First-principles data

[r2SCAN meta-GGA] RbLiSiH6 (P312): average Rb Bader charge = 0.84 e, average Li Bader charge = 0.88 e, average Si Bader charge = 2.83 e, average H Bader charge = -0.76 e
[r²SCAN+U] K₂LaPu₃O₁₂ (C2/m): average K Bader charge = 0.90 e, average La Bader charge = 2.23 e, average Pu Bader charge = 2.72 e, average O Bader charge = -1.02 e
[r2SCAN meta-GGA] Ba₃Ni₂Ga₉ (Immm): average Ba Bader charge = 1.15 e, average Ni Bader charge = -0.43 e, average Ga Bader charge = -0.29 e
[r2SCAN meta-GGA] Mg4Pd3Cu (R-3m): average Mg Bader charge = 1.58 e, average Pd Bader charge = -1.74 e, average Cu Bader charge = -1.08 e